Cr₉Ru₄ (R3̄m), Mn(Ru) defect (16-fold site), site fraction 1/16 by r²SCAN+rVV10 (remark: doubtful) -> DOS within ~0.4 eV of EF 0.995 states/eV per atom, spin polarisation near the Fermi level -4.41 %, total spin magnetic moment of the cell 2.684 μB, highest spin moment of any atom 3.553 μB
BaInO₃ (Pm3̄m), Hg(In) defect, site fraction 1/7 by DFT (PBEsol) -> DOS within ~0.4 eV of EF 0.740 states/eV per atom
MgLaPd₂Ga (I4̄m2) by r2SCAN meta-GGA -> DOS within ~0.4 eV of EF 0.554 states/eV per atom
ScTiNi4Al2 (P4/mmm), W substituting for Ti, 1 in 4 by DFT-LDA -> DOS within ~0.4 eV of EF 0.673 states/eV per atom
Mg₄PdPtH₈ (Cmmm) by DFT-LDA -> DOS within ~0.4 eV of EF 0.099 states/eV per atom
NbW₃S₇Se (Cm), As(S) defect (site 4 of 7), site fraction 1/14 by rVV10 -> DOS within ~0.4 eV of EF 0.333 states/eV per atom
Pt₃SSe₃Te₂ (Cm), Bi(Te) defect (site 2 of 2), site fraction 1/12 by rVV10 -> DOS within ~0.4 eV of EF 0.298 states/eV per atom
ZrV₃Mo₂N₆ (P3m1), Cr(Mo) defect (site 1 of 2), Cr doping level: 25% by HSEsol -> DOS within ~0.4 eV of EF 0.354 states/eV per atom
Zr4BN2 (P21/m) by HSE06 hybrid DFT (remark: doubtful: the average over energy may be far from the value at the Fermi level itself, and can even change the other way) -> DOS within ~0.4 eV of EF 0.295 states/eV per atom
Cu3AgBr2Cl6 (Cm) by optB88-vdW -> DOS within ~0.4 eV of EF 0.768 states/eV per atom, highest spin moment of any atom 0.000 μB
AgGa₂Al₅ (C2/m) by HSE12s -> DOS within ~0.4 eV of EF 0.306 states/eV per atom
Y₈Si₃Te₄Se (R3̄m), neutral Cᵢ defect, calculated in a cell of 32 atoms by r2SCAN meta-GGA -> DOS within ~0.4 eV of EF 0.277 states/eV per atom